bare Ru(0001), reaction [C3H4F3S]* + Hf(NMe2)4 → NMe2* + [C3H4F3S]Hf(NMe2)3 (Hf(NMe2)4 = tetrakis(dimethylamido)hafnium) at a full inhibitor layer of CF3C2H4SH (bound by CF3C2H4SH → C3H4SF3* + ½ H2; 5.7 per nm²), less one molecule per cell,, 1.57 nm² cell by optB88-vdW//r²SCAN+rVV10 (remark: not checked against measurements; a surface atom is drawn up, over an unknown barrier; from a constrained structure, not a true saddle; the reference layer relaxed to a lower form) → energy of the transition state with respect to the separated reactants 4.47 eV, activation barrier from the adsorbed state 5.22 eV
hydroxylated monoclinic HfO2(-111), with 2.3 terminal OH and 2.3 bridging OH per nm², reaction Ru(tmm)(CO)3 → Ru(tmm)(CO)2* + CO (Ru(tmm)(CO)3 = tricarbonyl(trimethylenemethane)ruthenium) at a full inhibitor layer of (dimethylamino)trimethylsilane (bound by SiMe3(NMe2) + H* → SiC3H9* + C2H7N; 3.1 per nm²), less one molecule per cell,, 1.31 nm² cell, gas at 10 Pa by transition-state theory on optB88-vdW//r²SCAN+rVV10 (remark: not checked against measurements; the reference layer relaxed to a lower form; with estimated vibrations) → log10 of the first-order rate constant for reaction of the adsorbed species, in s⁻¹, at 250 °C -8.9
(101) surface of α-cristobalite SiO$_{2}$ with 4.9 single Si-OH groups per nm², reaction O-H* + Ru(PhEt)(Et-chd) → O-Ru(PhEt)(Et-chd·H)* (Ru(PhEt)(Et-chd) = (1-ethyl-1,4-cyclohexadiene)(ethylbenzene)ruthenium), at a gas pressure of 10 Pa, in a 1.63 nm² simulation cell by transition-state theory on r²SCAN+rVV10 (remark: this method missed its lab check on sticking probabilities; a lower path may exist; the product can fall back, so it assumes a further step that takes 1 s) → log10(net TOF / s⁻¹) at 150 °C, without competing reactions -9.9, log10(net TOF / s⁻¹) at 250 °C, without competing reactions -11.0, log10(net TOF / s⁻¹) at 350 °C, without competing reactions -11.8, log10(net TOF / s⁻¹) at 450 °C, without competing reactions -12.3
clean TiN(100), Mo(CO)6 adsorbed on a full inhibitor layer of isopropanol (bound by iPrOH → C3H7O* + ½ H2; 5.0 per nm²), in-plane cell area 1.78 nm² by transition-state theory on optB88-vdW//r²SCAN+rVV10 (remark: not checked against measurements; its electronic state is in doubt; with estimated vibrations) → 150 °C rate constant for desorption as the intact molecule, as log10(k/s⁻¹) 11.4, 250 °C rate constant for desorption as the intact molecule, as log10(k/s⁻¹) 12.4, 350 °C rate constant for desorption as the intact molecule, as log10(k/s⁻¹) 13.0
bare Cu(111) surface, tricarbonyl(1,3-cyclohexadiene)ruthenium adsorbed on a full inhibitor layer of acetylacetone (enol) (bound by Hacac → C5H7O2* + ½ H2; 2.7 per nm²), less one molecule per cell,, in-plane cell area 1.48 nm² by r²SCAN+rVV10 (remark: the inhibitors move aside, over an unknown barrier) → d(C_ads–Cu_surf), shortest 2.19 Å, d(Ru_ads–Cu_surf), shortest 2.57 Å, height of the precursor Ru atom above the topmost heavy atom of the undisturbed layer -1.3 Å, total Bader charge of the adsorbed molecule -0.63 e
bare W(110) surface, reaction Hf(NMe2)4 → C8H23HfN4* + H* (by C-H scission; Hf(NMe2)4 = tetrakis(dimethylamido)hafnium) at a full inhibitor layer of (3-aminopropyl)triethoxysilane (bound by APTES → SiC7H18NO2* + C2H5O*; 1.3 per nm²), less one molecule per cell,, in-plane cell area 1.48 nm² by r²SCAN+rVV10 (remark: an unconfirmed saddle) → q$_{Bader}$ of the reacting W atom at the transition state 0.28 e, q$_{Bader}$ of the reacting C atom at the transition state 0.21 e, q$_{Bader}$ of the reacting H atom at the transition state -0.17 e